Simulation summary

Q: What does rVV10 give for SbSe$_2$ (C2/m) (biaxial ε$_∥$ = -1%, (001) plane)?
A: The harmonic mean of the directional hole effective masses is 0.216 m_e, the strain-induced change in total energy is 1.558 meV per atom and the average in-plane stress (σ$_{xx}$ + σ$_{yy}$)/2 (tensile > 0) is -0.848 GPa.